First-principles data

r2SCAN+rVV10 gives the (123) surface of Cs2HgCd2Te4 [Ibam] a surface energy γ of 0.3 J/m².

r2SCAN predicts that Ca3Ga2 [P42/mnm] (remark: the magnetic order is undecided) has a maximum on-site magnetic moment of 0.15 Bohr magnetons, a magnetization of 0.05 T and a magnitude of the spin polarization at the Fermi level of 42 %.